Calculated properties

InHI [Immm] / RPA@r2SCAN (remark: doubtful: it includes the strain energy of another functional's geometry) / formation energy per atom: -0.40 eV/atom
TiSi3C4 [P3m1] / LDA / V/N: 10.8 A^3/atom
Hg$_{2}$Cd$_{3}$Se$_{5}$ [#119] / PET-OMat-S (machine-learned potential) (remark: without LO-TO splitting) / maximum zone-center phonon frequency (no LO-TO splitting): 178 cm⁻¹
Zn$_{2}$SO [#115] / PET-OMAD-S (machine-learned potential) / V/N: 15.1 A^3/atom